- magnesite (MgCO$_{3}$), magnesium monovacancy (V$_{\mathrm{Mg}}$), at the defect's most favorable μ limit: r2SCAN with HSE06 band edges (remark: further charges may be stable) midgap formation energy 0.98 eV
- orthorhombic RbCu$_{2}$VS$_{4}$ (space group Ama2), fluorine at the sulfur position (F$_{\mathrm{S}}$), Wyckoff position 4b at (0.25, 0.3, 0.51): r2SCAN with HSE06 band edges (remark: further charges may be stable) number of unpaired spins in charge state +1 0.00, number of unpaired spins in charge state 0 1